{"compound": "orthorhombic CaSc2O4(001) on top of cubic LaP(100)", "method": "r²SCAN+rVV10", "work of separation [J/m²]": 0.944, "shortest distance across [Å]": 2.56, "interface dipole [eV]": -0.119}
{"compound": "orthorhombic RuB2(100)/cubic C(111)", "method": "r²SCAN+rVV10 with HSE06 band edges", "remark": "this method failed a lab check: a barrier's change between two metals on one substrate", "electron barrier [eV]": 4.54, "hole barrier [eV]": 0.770}